Calculated properties

crystal & symmetry & case & theory & remark & result \\
\hline
amorphous Mo5Si3 & - & melt-quenched & r2SCAN on PBEsol geometries & a learned potential made the glass & rough share of the projected density of states at the Fermi level (on Mo) 96 %; rough share of the projected density of states at the Fermi level (on Si) 4 % \\
TiSi2 & Fddd & randomly distributed substitutional C on Si sites, defect-to-lattice-site ratio 6.2:100, corresponding to 9% of the silicon positions & r2SCAN on PBEsol geometries & - & rough share of the projected density of states at the Fermi level (on Ti) 81 %; rough share of the projected density of states at the Fermi level (on Si) 17 %; rough share of the projected density of states at the Fermi level (on C) 2 % \\